First-principles data

Task: estimate the DFT (PBE) result for elemental gallium-I(001) (13.4 Å film) (remark: doubtful: it includes the strain energy of another functional's geometry).
Answer: surface energy 0.56 J/m²
In the lab, Ga (Cmce) shows a mean surface energy of 0.77 J/m² (293 K).

Task: estimate the DFT (PBE) result for Ti2FeS4(001) [C2/m] (10.0 Å film) (remark: doubtful).
Answer: surface energy 1.46 J/m²

Task: estimate the DFT (PBEsol) result for Nb2Ta2CN3(010) [C2/m] (6.0 Å film).
Answer: surface energy 3.09 J/m²

Task: estimate the SevenNet-l3i5 (machine-learned potential) result for Y2La4O9(100) [C2/m] (13.5 Å film).
Answer: surface energy 1.21 J/m²

Q: What does PET-MAD-S 1.6 (machine-learned potential) give for the (100) surface plane of low cristobalite (silicon dioxide) (10.2 Å film)?
A: The surface energy is 2.19 J/m².
In experiments on SiO2 (phase not stated), the mean surface energy is 0.287 J/m².

Task: estimate the PET-OMat-S (machine-learned potential) result for the (110) surface of HfZrNbN3 [I4mm] (4.5 Å film).
Answer: surface energy 1.11 J/m²

Task: estimate the PET-MAD-S 1.6 (machine-learned potential) result for Hg2CdSe3(11-20) [P3m1] (4.3 Å film).
Answer: surface energy 0.22 J/m²

Task: estimate the DFT-LDA result for cadmium(II) telluride(110) (11.4 Å film).
Answer: surface energy 0.35 J/m²

Q: What does PET-OMat-S (machine-learned potential) give for the (11-20) surface of In2GaAl2As5 [R3m] (4.1 Å film)?
A: The surface energy is 0.44 J/m².

Q: What does r2SCAN+D3(BJ)-ATM give for the (100) surface of Ga2AlAs3 [Imm2] (4.0 Å film)?
A: The surface energy is 0.72 J/m².

Task: estimate the DFT (r2SCAN) result for beta-manganese(II) pyrovanadate(010) [C2/m] (12.8 Å film).
Answer: surface energy 0.76 J/m²

Q: What does EAM (force field) give for Al2CuAg2(001) [C2/m] (13.9 Å film)?
A: The surface energy is 1.21 J/m².

Task: estimate the AM05 result for TaTiSi4(110) [F222] (4.1 Å film) (remark: doubtful: it includes the strain energy of another functional's geometry).
Answer: surface energy 2.30 J/m²

Task: estimate the PBE+D3(BJ) result for dicopper tin trisulfide(010) [Cc] (5.8 Å film) (remark: doubtful: it includes the strain energy of another functional's geometry).
Answer: surface energy 0.65 J/m²

Q: What does DFT (PBE) give for B20 AlPt(001) (4.9 Å film) (remark: doubtful: it includes the strain energy of another functional's geometry)?
A: The surface energy is 1.42 J/m².

Task: estimate the DFT (PBE) result for AlGaTi2(110) [Pmmm] (6.9 Å film) (remark: doubtful: it includes the strain energy of another functional's geometry).
Answer: surface energy 1.61 J/m²